Relaxed structures from a DFT study of Si on B's site next to Si on B's site in BAs (F-43m)

They can include metastable forms and reference structures, such as a clean host or a free molecule. Learned potentials proposed many of the starting structures, and made any amorphous part.

A periodic cell (As128B126Si2, charge +2), relaxed in HSE06:
256
Lattice="-9.5425 9.5425 9.5425 9.5425 -9.5425 9.5425 9.5425 9.5425 -9.5425" pbc="T T T"
As 10.737 8.335 -5.95
As 8.224 10.607 -5.833
B 9.545 4.754 -4.756
B 7.15 7.146 -4.76
B 11.934 7.148 -4.762
B 9.55 9.501 -4.724
B 7.114 11.938 -4.729
As 8.35 3.569 -3.571
As 5.958 5.956 -3.57
As 10.733 5.958 -3.572
As 8.343 8.321 -3.546
As 5.934 10.731 -3.548
B 9.542 2.382 -2.382
B 7.162 4.77 -2.384
B 11.924 4.77 -2.384
B 9.545 7.142 -2.369
B 4.77 7.16 -2.385
B 2.379 9.546 -2.38
B 7.153 9.541 -2.375
B 4.756 11.93 -2.369
As 8.352 1.192 -1.192
As 13.11 1.195 -1.197
As 5.973 3.58 -1.195
As 10.732 3.577 -1.192
As 15.448 3.612 -1.226
As 3.581 5.969 -1.193
As 8.35 5.957 -1.184
As 13.106 5.975 -1.195
As 5.961 8.348 -1.187
As 10.732 8.35 -1.188
As 3.569 10.735 -1.184
As 8.349 10.733 -1.187
As 1.193 13.115 -1.194
As 5.969 13.113 -1.189
As 3.606 15.476 -1.199
B 2.471 2.439 -0.053
B 9.541 0.004 0.003
B 7.161 2.387 -0.001
B 11.922 2.386 0
B 16.611 2.42 -0.034
B 4.793 4.791 -0.007
B 9.543 4.768 0.004
B 14.288 4.79 0
B 2.388 7.164 -0.004
B 7.163 7.161 0
B 0 9.545 0
B 4.77 9.545 0.001
B 2.381 11.927 0.004
B -0.001 14.304 0
B 2.426 16.654 0.008
As 8.351 -1.191 1.191
As 1.449 1.193 1.192
As 5.975 1.193 1.192
As 10.732 1.193 1.193
As 15.476 1.193 1.193
As 3.621 3.608 1.194
As 8.352 3.577 1.194
As 13.11 3.582 1.19
As 1.194 5.982 1.193
As 5.977 5.975 1.193
As 10.732 5.965 1.193
As 3.579 8.355 1.193
As 8.352 8.352 1.193
As 1.189 10.736 1.193
As 5.964 10.736 1.193
As -1.194 13.115 1.195
As 3.579 13.116 1.193
As 1.194 15.49 1.192
As -1.319 17.761 1.32
B 9.542 -2.382 2.381
B 2.47 -0.052 2.438
B 7.161 -0.001 2.386
B 11.922 0 2.385
B 16.611 -0.034 2.42
Si -0.02 2.421 2.421
B 4.788 2.388 2.388
B 9.541 2.382 2.382
B 14.298 2.389 2.389
B 2.427 4.817 2.377
B 7.16 4.773 2.383
B 11.922 4.772 2.385
B -0.001 7.167 2.385
B 4.786 7.173 2.38
B 9.541 7.157 2.384
B -2.383 9.545 2.382
B 2.381 9.544 2.381
B 7.16 9.546 2.383
B 0 11.926 2.385
B 4.77 11.926 2.384
B 2.388 14.307 2.389
B 0.007 16.652 2.427
As 8.35 -3.571 3.569
As 5.973 -1.194 3.58
As 10.732 -1.192 3.577
As 15.447 -1.226 3.611
As 3.62 1.195 3.608
As 8.351 1.194 3.576
As 13.109 1.191 3.582
As 5.974 3.583 3.582
As 10.733 3.57 3.569
As 15.492 3.579 3.579
As -1.193 5.979 3.58
As 3.607 5.995 3.584
As 8.351 5.963 3.574
As 13.119 5.964 3.573
As 1.193 8.356 3.579
As 5.969 8.358 3.574
As -1.191 10.735 3.576
As 3.57 10.736 3.57
As -3.581 13.115 3.58
As 1.189 13.116 3.578
As -1.199 15.474 3.607
As 3.58 15.502 3.578
As 1.318 3.717 3.716
B 7.161 -2.384 4.769
B 11.924 -2.384 4.769
B 4.793 -0.006 4.79
B 9.542 0.004 4.767
B 14.288 0 4.789
B 2.426 2.378 4.816
B 7.16 2.383 4.772
B 11.922 2.385 4.771
B -0.009 4.821 4.82
B 4.779 4.774 4.773
B 9.538 4.754 4.753
B 14.308 4.774 4.774
B -2.388 7.163 4.773
B 2.385 7.166 4.773
B 7.155 7.155 4.765
B 11.928 7.154 4.762
B -4.757 9.548 4.755
B -0.001 9.545 4.771
B 4.756 9.541 4.754
B -2.379 11.928 4.767
B 2.379 11.925 4.766
B 4.77 14.311 4.769
As 10.738 5.931 5.931
As 8.35 8.348 5.949
As 5.935 10.74 5.933
As 5.958 -3.57 5.956
As 10.733 -3.572 5.958
As 3.58 -1.192 5.969
As 8.35 -1.183 5.956
As 13.106 -1.195 5.975
As 1.194 1.193 5.981
As 5.976 1.193 5.974
As 10.732 1.193 5.964
As -1.193 3.58 5.979
As 3.606 3.584 5.994
As 8.351 3.574 5.962
As 13.118 3.573 5.963
As -3.575 5.962 5.962
As 1.195 5.997 5.996
As 5.968 5.966 5.966
As -1.191 8.354 5.965
As 3.576 8.356 5.964
As -3.566 10.735 5.953
As 1.19 10.736 5.963
As 3.563 13.123 5.953
B 7.15 -4.76 7.145
B 11.935 -4.762 7.147
B 9.545 -2.368 7.141
B 9.533 7.107 7.107
B 7.114 9.532 7.114
B -4.749 11.935 7.137
B 4.746 11.928 7.138
B 4.77 -2.384 7.159
B 2.388 -0.004 7.164
B 7.163 0.001 7.161
B -0.001 2.386 7.166
B 4.785 2.381 7.172
B 9.541 2.384 7.157
B -2.388 4.773 7.163
B 2.385 4.774 7.165
B 7.154 4.765 7.154
B 11.928 4.763 7.154
B -4.764 7.155 7.154
B -0.004 7.174 7.174
B 4.765 7.154 7.153
B -2.382 9.545 7.155
B 2.38 9.543 7.156
As 10.861 8.211 8.211
As 10.738 -5.949 8.335
As 8.343 -3.546 8.32
As 5.961 -1.186 8.348
As 10.732 -1.187 8.35
As 8.35 5.949 8.348
As -3.568 8.346 8.345
As 5.949 8.349 8.349
As -5.922 10.734 8.32
As 3.579 1.193 8.354
As 8.351 1.193 8.352
As 1.193 3.579 8.355
As 5.969 3.574 8.358
As -1.192 5.966 8.354
As 3.576 5.965 8.355
As 1.19 8.359 8.358
B 9.551 -4.723 9.501
B 2.379 -2.38 9.545
B 7.153 -2.375 9.54
B 0 0 9.544
B 4.77 0.002 9.544
B -2.383 2.382 9.545
B 2.381 2.381 9.543
B 7.159 2.383 9.546
B -4.757 4.756 9.547
B -0.002 4.771 9.544
B 4.756 4.754 9.54
B 7.114 7.114 9.532
B -2.382 7.156 9.545
B 2.38 7.157 9.543
B -4.755 9.54 9.54
B 4.755 9.539 9.539
Si 9.522 9.507 9.507
As 8.224 -5.832 10.607
As 5.935 -3.548 10.73
As 3.57 -1.184 10.734
As 8.349 -1.186 10.732
As 1.189 1.193 10.735
As 5.964 1.193 10.735
As -1.191 3.576 10.735
As 3.569 3.57 10.736
As 5.934 5.933 10.74
As -3.566 5.954 10.735
As 1.19 5.964 10.735
As -5.922 8.321 10.733
As 3.567 8.346 10.737
B 7.114 -4.729 11.938
B 4.757 -2.369 11.929
B 2.381 0.005 11.926
B 0 2.386 11.926
B 4.77 2.384 11.925
B -2.38 4.767 11.927
B 2.379 4.766 11.925
B 7.153 4.761 11.93
B -4.75 7.138 11.934
B 4.745 7.139 11.928
As 1.193 -1.194 13.115
As 5.969 -1.189 13.112
As -1.194 1.196 13.115
As 3.579 1.193 13.116
As -3.581 3.58 13.114
As 1.189 3.578 13.115
As 3.563 5.953 13.123
B -0.001 0 14.304
B -2.389 2.388 14.303
B 2.388 2.39 14.306
B 0.003 4.787 14.296
B 4.77 4.77 14.311
As 3.607 -1.198 15.475
As 1.194 1.193 15.489
As -1.199 3.608 15.474
As 3.581 3.578 15.501
B 2.427 0.008 16.654
B 0.008 2.427 16.652
As -1.319 1.321 17.76

A periodic cell (As128B126Si2, charge +1, net moment 1 μB), relaxed in HSE06:
256
Lattice="-9.5425 9.5425 9.5425 9.5425 -9.5425 9.5425 9.5425 9.5425 -9.5425" pbc="T T T"
As 8.252 8.263 -8.253
B 9.548 7.124 -7.124
B 7.121 9.548 -7.122
As 13.118 5.961 -5.961
As 8.346 5.943 -5.943
As 5.942 8.348 -5.943
B 4.772 4.774 -4.773
B 9.544 4.759 -4.76
B 7.155 7.156 -4.767
B 4.759 9.542 -4.76
B 4.774 14.306 -4.775
As 3.576 3.588 -3.577
As 8.352 3.574 -3.571
As 13.114 3.581 -3.581
As 5.964 5.966 -3.575
As 10.734 5.963 -3.576
As 8.349 8.348 -3.576
As 3.572 8.351 -3.573
As 5.965 10.731 -3.578
As 3.585 13.106 -3.586
B 4.814 2.424 -2.389
B 9.543 2.383 -2.383
B 14.305 2.39 -2.39
B 2.385 4.782 -2.386
B 7.173 4.787 -2.386
B 11.925 4.773 -2.385
B 4.771 7.161 -2.386
B 9.547 7.161 -2.385
B 2.383 9.541 -2.384
B 7.158 9.542 -2.386
B 4.775 11.921 -2.387
B 2.39 14.292 -2.391
As 8.353 1.194 -1.191
As 1.192 3.593 -1.193
As 5.993 3.609 -1.188
As 10.735 3.579 -1.193
As 3.581 5.973 -1.191
As 8.359 5.973 -1.192
As 1.193 8.351 -1.193
As 5.965 8.351 -1.194
As 3.577 10.732 -1.196
As 1.193 13.109 -1.193
As 5.978 13.103 -1.195
As 3.617 15.452 -1.196
As 1.193 17.54 -1.194
As 3.71 1.319 -1.058
B 4.821 -0.005 0.041
B 9.544 0.001 -0.003
B 14.307 0 -0.001
B 7.165 2.39 0.003
B 11.927 2.383 -0.004
B 16.656 2.425 0.002
B 2.43 2.475 0.044
B 0 4.783 0
B 4.793 4.801 0.003
B 9.545 4.773 -0.002
B 2.386 7.161 0
B 7.165 7.165 -0.002
B 0.002 9.541 -0.003
B 4.767 9.541 -0.006
B 2.385 11.921 -0.001
B 7.163 11.919 -0.003
B -0.005 14.293 0.004
B 4.796 14.284 0.003
B 2.444 16.571 0.058
As 3.587 -1.198 1.201
As 8.353 -1.188 1.19
As 13.117 -1.194 1.192
As 5.994 1.199 1.223
As 10.736 1.189 1.188
As 15.497 1.192 1.191
As -1.191 3.588 1.191
As 3.616 3.646 1.23
As 8.356 3.581 1.194
As 13.118 3.574 1.184
As 1.195 5.973 1.195
As 5.978 5.981 1.195
As 10.736 5.963 1.189
As -1.187 8.351 1.186
As 3.578 8.352 1.192
As 8.351 8.354 1.188
As 1.19 10.732 1.191
As 5.957 10.733 1.182
As -1.199 13.106 1.199
As 3.579 13.109 1.193
As 1.19 15.452 1.231
As 1.328 1.32 1.326
B 4.776 -2.392 2.391
B 9.544 -2.377 2.377
B 14.308 -2.387 2.387
B 2.427 -0.004 2.435
B 7.173 -0.001 2.401
B 11.928 -0.001 2.383
B -0.003 2.425 2.429
B 4.785 2.397 2.399
B 9.544 2.376 2.378
B 14.311 2.386 2.384
B -2.387 4.774 2.386
B 2.389 4.801 2.407
B 7.16 4.774 2.384
B 11.926 4.759 2.372
B 0 7.161 2.385
B 4.772 7.162 2.386
B 9.541 7.155 2.38
B -2.374 9.542 2.373
B 2.38 9.541 2.381
B 7.141 9.541 2.368
B -0.001 11.921 2.389
B 4.768 11.922 2.382
B -2.389 14.307 2.388
B 2.389 14.284 2.41
As 8.318 10.742 3.547
As 8.346 -3.561 3.564
As 13.117 -3.577 3.578
As 1.192 -1.193 3.59
As 5.968 -1.191 3.582
As 10.736 -1.191 3.577
As -1.192 1.192 3.588
As 3.609 1.199 3.609
As 8.359 1.191 3.585
As 13.12 1.189 3.577
As -3.576 3.574 3.575
As 1.198 3.61 3.607
As 5.974 3.585 3.588
As 10.737 3.56 3.563
As 13.124 5.943 3.556
As -1.189 5.966 3.578
As 3.581 5.981 3.592
As 8.352 5.961 3.574
As -3.557 8.348 3.556
As 1.192 8.352 3.579
As 5.96 8.352 3.574
As -1.192 10.731 3.579
As 3.568 10.733 3.571
As -3.582 13.117 3.581
As 1.191 13.103 3.592
As 5.954 13.128 3.568
B 9.539 -4.741 4.749
B 9.539 4.741 4.745
B 11.922 7.124 4.736
B -4.736 9.547 4.735
B 9.501 9.538 4.721
B 4.767 -4.769 4.772
B 2.387 -2.387 4.775
B 7.156 -2.381 4.77
B 11.928 -2.382 4.77
B 0 0 4.777
B 4.787 -0.001 4.788
B 9.547 -0.001 4.774
B -2.385 2.386 4.774
B 2.389 2.39 4.78
B 7.16 2.38 4.774
B 11.928 2.378 4.767
B 0 4.787 4.788
B 4.77 4.774 4.774
B -2.38 7.156 4.769
B 2.384 7.166 4.779
B 7.151 7.15 4.765
B 0 9.542 4.772
B 4.754 9.541 4.755
B -2.383 11.928 4.772
B 2.383 11.919 4.777
B 7.143 11.939 4.757
As 8.311 -5.897 5.926
As 10.738 5.91 5.925
As -5.866 8.262 5.865
As 5.933 10.742 5.933
As 5.95 -3.561 5.96
As 10.733 -3.57 5.96
As 3.576 -1.188 5.967
As 8.35 -1.191 5.964
As 1.195 1.194 5.967
As 5.971 1.191 5.973
As 10.737 1.189 5.965
As -1.185 3.574 5.966
As 3.58 3.581 5.971
As 8.348 3.567 5.962
As -3.557 5.943 5.96
As 1.194 5.974 5.973
As 5.96 5.961 5.966
As -1.19 8.348 5.963
As 8.341 8.344 5.955
As 3.574 8.354 5.965
As -3.569 10.734 5.965
As 1.192 10.731 5.968
B 9.498 -7.067 7.112
B 9.484 7.028 7.097
B 7.107 9.538 7.115
B 7.135 -4.741 7.153
B 4.763 -2.377 7.158
B 9.542 -2.381 7.156
B 2.383 0.001 7.158
B 7.16 -0.001 7.161
B 0.003 2.383 7.157
B 4.765 2.376 7.158
B 9.542 2.379 7.156
B 7.132 4.741 7.153
B -2.373 4.759 7.158
B 2.384 4.773 7.159
B -4.737 7.124 7.162
B 0.001 7.161 7.161
B 4.766 7.155 7.155
B -2.38 9.543 7.157
B 2.384 9.543 7.158
Si -7.214 9.591 7.212
As 8.217 10.861 8.215
As 5.935 -5.933 8.343
As 3.568 -3.569 8.348
As 8.346 -3.57 8.347
As 1.193 -1.189 8.349
As 5.963 -1.191 8.35
As -1.188 1.189 8.348
As 1.193 3.579 8.349
As -1.19 5.963 8.348
As 3.575 5.963 8.35
As -3.566 8.349 8.349
As 5.951 8.349 8.349
As 1.193 8.353 8.349
As 3.575 10.736 8.347
As 3.574 1.189 8.35
As 8.351 1.189 8.351
As 5.95 3.561 8.351
As 8.311 5.91 8.351
B 4.754 -4.755 9.542
B 2.38 -2.381 9.541
B 7.156 -2.382 9.542
B 0.002 0.001 9.54
B 4.769 -0.001 9.542
B 2.382 2.383 9.541
B 7.153 2.378 9.542
B 0.001 4.773 9.54
B 4.759 4.759 9.54
B 7.123 7.124 9.536
B -2.381 7.155 9.543
B 2.385 7.161 9.537
Si -9.485 9.592 9.485
As 5.964 -3.577 10.731
As 3.578 -1.194 10.731
As 1.19 1.194 10.731
As 5.963 1.189 10.734
As -1.195 3.581 10.728
As 3.571 3.574 10.732
As 5.942 5.943 10.738
As -3.575 5.961 10.732
As 1.192 5.973 10.725
B 4.773 -2.387 11.922
B 2.385 0 11.921
B -0.004 2.39 11.919
B 4.77 2.386 11.925
B -2.385 4.774 11.924
B 2.385 4.787 11.911
As 1.193 -1.194 13.108
As 3.577 1.192 13.111
As 1.187 3.609 13.091
B 2.388 2.425 14.27
As 1.057 1.319 15.373

A periodic cell (As128B126Si2), relaxed in HSE06:
256
Lattice="-9.5425 9.5425 9.5425 9.5425 -9.5425 9.5425 9.5425 9.5425 -9.5425" pbc="T T T"
B 9.529 9.54 -9.526
B 9.537 7.155 -7.154
As 8.346 5.963 -5.962
As 10.731 8.348 -5.965
As 8.343 10.734 -5.97
B 4.772 4.773 -4.772
B 7.15 7.156 -4.776
B 11.925 7.155 -4.774
B 4.776 9.544 -4.776
B 9.529 9.542 -4.783
B 7.155 11.928 -4.772
As 3.583 3.582 -3.572
As 8.345 3.581 -3.573
As 5.964 5.964 -3.578
As 10.731 5.963 -3.582
As 3.589 8.35 -3.589
As 8.337 8.351 -3.589
As 5.962 10.736 -3.578
As 3.581 13.119 -3.573
B 9.541 2.386 -2.383
B 2.39 4.773 -2.388
B 7.156 4.777 -2.379
B 11.926 4.771 -2.388
B 4.774 7.158 -2.388
B 9.524 7.157 -2.404
B 2.403 9.543 -2.404
B 7.153 9.543 -2.388
B 4.77 11.924 -2.379
B 2.385 14.314 -2.382
B 4.768 2.426 -2.335
As 3.575 1.196 -1.174
As 8.357 1.202 -1.172
As 13.124 1.191 -1.193
As 1.204 3.567 -1.199
As 5.966 3.603 -1.163
As 10.735 3.58 -1.192
As 15.51 3.55 -1.226
As 3.584 5.964 -1.193
As 8.347 5.968 -1.193
As 5.963 8.35 -1.193
As 10.706 8.354 -1.226
As 3.579 10.732 -1.193
As 8.342 10.736 -1.193
As 1.191 13.12 -1.192
As 5.96 13.098 -1.163
As 3.569 15.499 -1.172
As 1.168 17.889 -1.163
B 4.77 0 0.012
B 9.549 0.003 0.014
B 14.315 0.001 0
B 2.388 2.383 0.01
B 7.159 2.393 0.014
B 11.929 2.386 0
B 16.701 2.379 -0.005
B 14.31 4.727 -0.039
B 0.014 4.757 -0.016
B 4.773 4.785 0.017
B 9.541 4.774 0
B 2.392 7.155 -0.005
B 7.156 7.16 0
B 11.883 7.155 -0.039
B 0.044 9.545 -0.039
B 4.77 9.541 0
B 9.535 9.546 -0.005
B 2.385 11.927 0
B 7.153 11.916 0.017
B 4.768 14.307 0.014
B 2.378 16.697 0.014
As 3.578 -1.196 1.2
As 8.349 -1.189 1.2
As 13.129 -1.19 1.201
As 17.882 -1.194 1.201
As 1.197 1.184 1.199
As 5.966 1.193 1.2
As 10.739 1.197 1.2
As 15.506 1.193 1.191
As -1.163 3.552 1.187
As 3.587 3.573 1.199
As 8.352 3.583 1.2
As 13.12 3.576 1.194
As 1.219 5.934 1.187
As 5.965 5.974 1.201
As 10.731 5.964 1.194
As 3.578 8.35 1.191
As 8.348 8.35 1.191
As 1.195 10.736 1.194
As 5.961 10.727 1.201
As -1.194 13.124 1.194
As 3.574 13.117 1.2
As 1.188 15.504 1.2
B 4.77 -2.385 2.39
B 9.539 -2.38 2.389
B 14.319 -2.385 2.385
B 2.387 -0.005 2.389
B 7.156 0 2.39
B 11.932 0.003 2.388
B 16.693 0 2.385
B 0.013 2.371 2.387
B 4.776 2.384 2.389
B 9.54 2.385 2.391
B 14.314 2.385 2.384
B -2.347 4.727 2.387
B 2.4 4.758 2.387
B 7.158 4.776 2.388
B 11.92 4.765 2.389
B 0.044 7.118 2.387
B 4.771 7.163 2.385
B 9.541 7.158 2.384
B 2.385 9.542 2.384
B 7.155 9.537 2.385
B 0.006 11.936 2.389
B 4.768 11.924 2.388
B 2.386 14.316 2.391
As 3.578 -3.578 3.577
As 8.349 -3.578 3.578
As 5.963 -1.192 3.578
As 10.738 -1.19 3.577
As 15.506 -1.192 3.577
As 3.577 1.193 3.578
As 8.349 1.193 3.577
As 13.122 1.195 3.58
As 1.192 3.579 3.578
As 5.965 3.582 3.577
As 10.732 3.576 3.577
As 15.505 3.576 3.578
As -1.194 5.964 3.591
As 3.579 5.97 3.573
As 8.351 5.967 3.58
As 13.116 5.96 3.574
As 10.731 8.349 3.578
As 1.195 8.351 3.578
As 5.963 8.35 3.577
As -1.189 10.74 3.574
As 3.576 10.733 3.58
As 8.347 10.73 3.573
As -3.578 13.124 3.578
As 1.195 13.124 3.577
As 5.961 13.118 3.577
As -3.579 8.35 4.151
B 7.157 -2.386 4.768
B 11.94 -2.384 4.759
B 4.77 0.001 4.768
B 9.544 0.003 4.768
B 2.382 2.389 4.765
B 7.159 2.389 4.768
B 11.93 2.389 4.771
B -4.771 4.769 4.78
B 0 4.771 4.78
B 4.771 4.784 4.759
B 9.545 4.774 4.771
B 2.386 7.159 4.771
B 7.157 7.163 4.767
B 0.002 9.541 4.78
B 4.769 9.537 4.767
B 9.541 9.542 4.771
B -2.388 11.932 4.78
B 2.382 11.926 4.771
B 7.155 11.916 4.759
B -0.003 14.311 4.771
B 4.768 14.311 4.768
B -2.303 7.074 4.978
B -4.855 9.626 4.978
As 10.754 -3.581 5.942
As 1.172 1.196 5.942
As 3.574 3.598 5.942
As 5.964 -3.582 5.956
As 3.573 -1.192 5.956
As 8.353 -1.193 5.956
As 5.963 1.198 5.956
As 10.738 1.195 5.96
As -1.199 3.575 5.97
As 8.35 3.583 5.96
As -3.581 5.903 6.044
As 1.195 5.97 5.971
As 5.963 5.976 5.954
As 10.732 5.968 5.97
As -6.026 8.349 6.044
As 8.349 8.349 5.965
As -1.132 8.352 6.044
As 3.577 8.351 5.965
As 1.194 10.732 5.97
As 5.964 10.724 5.954
As -3.578 10.797 6.044
As 3.576 13.118 5.96
B 7.161 -4.799 7.119
B 4.771 -2.384 7.149
B 9.57 -2.39 7.119
B 2.356 0.006 7.119
B 7.155 0 7.149
B 4.765 2.415 7.119
B 7.156 4.79 7.139
B 4.77 11.911 7.139
B -0.006 2.385 7.154
B 9.543 2.387 7.154
B -2.384 4.732 7.207
B 2.386 4.777 7.154
B -4.78 7.15 7.189
B 0.039 7.155 7.207
B 4.771 7.161 7.155
B 9.537 7.157 7.164
B -7.197 9.545 7.207
B 2.39 9.543 7.164
B 7.156 9.54 7.155
B -2.379 9.551 7.189
As 3.578 -3.577 8.342
As 8.395 -3.624 8.263
As 5.963 -1.192 8.344
As 10.763 -1.196 8.317
As 3.532 1.239 8.263
As 8.348 1.193 8.342
As 1.18 3.591 8.343
As 5.959 3.607 8.317
As 3.577 5.971 8.349
As 8.345 5.966 8.35
As 5.963 8.35 8.349
As 8.349 10.729 8.349
As -1.191 5.962 8.369
As -3.579 8.35 8.366
As 1.216 8.353 8.379
B 7.226 -2.455 9.429
B 4.701 0.07 9.429
B 2.37 2.401 9.527
B 7.159 2.431 9.503
B 4.768 4.779 9.538
B 9.54 4.772 9.542
B 7.154 7.157 9.543
B -0.004 4.775 9.553
B -2.386 7.157 9.554
B 2.398 7.16 9.559
As 6.103 -3.715 10.596
As 8.486 -1.332 10.596
As 3.44 -1.053 10.596
As 5.824 1.33 10.596
As 1.165 1.224 10.73
As -1.203 3.584 10.741
As 3.547 3.606 10.73
As -3.582 5.965 10.742
As 1.187 5.974 10.741
As 5.963 5.965 10.734
Si 5.078 -2.077 11.794
Si 6.848 -0.308 11.794
B 2.34 0.04 11.929
B -0.016 2.4 11.929
B 4.731 2.431 11.929
B -2.392 4.774 11.932
B 2.371 4.787 11.929
B 7.155 4.772 11.927
As 3.577 1.193 13.133
As 1.192 3.579 13.12
As 3.583 5.966 13.115
B 2.382 -2.384 14.322
B 2.384 2.387 14.322
B 0.002 4.769 14.308
As 1.188 1.188 15.513
As -1.191 3.559 15.485
B -0.002 2.381 16.697
